r2SCAN+rVV10//rev-vdW-DF2 run on Hf(CH3O) adsorbed on Si-terminated HfSi(210) (axes b < c < a) (remark: the same calculation in rev-vdW-DF2 missed its lab check) finished: reaction energy to form it from solid hafnium and gaseous CH₄, H₂O and H₂ = 0.28 eV
r2SCAN meta-GGA run on Ge DB backed by three Ge atoms near the Ge(001)/HfO₂ interface, 0.6 Å into the Ge from interface 1, the upper (001) face of Ge against HfO2, total charge +1, reaction: Ge-H → bare Ge + H in a nearby bond (remark: one path at one site in one model; a route with other bond changes is lower; an end point may not be fully relaxed; more than one step, with one saddle converged; the path dips below its start; only H's modes are counted; not checked against measurements) finished: vibrational zero-point term in the forward activation barrier for ¹H = -0.085 eV, ΔE_ZPE‡ (forward, D) = -0.060 eV, zero-point shift of the backward barrier, protium = -0.065 eV, zero-point vibrational energy correction to the reverse activation barrier, deuterium isotope = -0.046 eV, zero-point energy correction to the reaction energy, with hydrogen = -0.021 eV, ΔZPE of reaction for D = -0.015 eV